{"formula": "gaseous Sn(allyl)Cl3", "case": "name: (allyl)trichlorotin", "xc": "G0W0@ωB97X-D3(BJ)//ωB97X-D3(BJ)", "remark": "not checked against measurements", "BE of occupied level 8 (levels counted from the highest, degeneracies grouped) [eV]": 15.6, "BE of occupied level 9 (levels counted from the highest, degeneracies grouped) [eV]": 16.8, "BE of occupied level 10 (levels counted from the highest, degeneracies grouped) [eV]": 17.0, "BE of occupied level 11 (levels counted from the highest, degeneracies grouped) [eV]": 19.4, "BE of occupied level 12 (levels counted from the highest, degeneracies grouped) [eV]": 22.8, "BE of occupied level 13 (levels counted from the highest, degeneracies grouped) [eV]": 24.8}